Simulation summary

| Crystal | Space group | Functional | C33 [GPa] | C44 [GPa] | Voigt-Reuss-Hill Poisson ratio ν_VRH |
|---|---|---|---|---|---|
| MoW2N3 | R32 | PBE | 705.6 | 116.6 | 0.300 |